Calculations on the gas-phase oxidative addition Rh(Me-amd)(CO) + HF → RhH(Me-amd)F(CO) (Me-amd: N,N'-dimethylacetamidinate) with ωB97M-V//ωB97X-D3(BJ) yield a Eckart tunneling factor at the highest transition state (100 °C) of 1.9, a Eckart tunneling factor at the highest transition state (200 °C) of 1.5, a Eckart tunneling factor at the highest transition state (300 °C) of 1.3 and a Eckart tunneling factor at the highest transition state (400 °C) of 1.2.
Calculations on a surface C atom (bonded to 3 H, and to C of the adsorbate; 2.0 Å above the adsorbate-free surface's top heavy atom) beside reacted InMe3 (split into C2H6In (on O) and C2H6 (with CH3 from the slab, with no bond to the surface)) on α-cristobalite SiO2(101) with 4.9 OCH3 per nm² (coverage 0.61 per nm²) with r²SCAN on r²SCAN+rVV10 geometries (remark: other products may be lower) yield a Bader charge of C (ground state) of 0.00 e and a Bader charge of C (with the core hole, counting its charge) of -1.10 e.
Calculations on a Ga atom (bonded to 5 O; 3.94 Å from the defect) at an O vacancy (charge 0; the missing O was bonded to 3 Ga; nearest metals Ga at 1.6 Å, Ga at 2.0 Å, Ga at 2.1 Å, In at 3.3 Å and Ga at 3.4 Å) in a-In-Ga-O (cation ratio In:Ga = 1:2) with HSE06 on r²SCAN geometries (remark: such values missed their lab check; a learned potential made the glass; includes a lasting rearrangement of the glass) yield a quadrupole coupling C_Q of ⁷¹Ga of -24.7 MHz.
Calculations on the Ag-B pair (Ag on Cu's site and interstitial B) in Cu (space group Fm3̄m) (108-site supercell) with PBEsol on rescaled r²SCAN geometries (remark: not checked against measurements; the lone B has another site of nearly the same energy; only an order of magnitude, with no vibrational entropy) yield a log10 of the equilibrium pairing constant (the pairs' concentration over the product of the lone atoms', all per host atom, in dilute solution at 100 °C) of 2.3 and a log10 of the equilibrium pairing constant (the pairs' concentration over the product of the lone atoms', all per host atom, in dilute solution at 400 °C) of 1.8.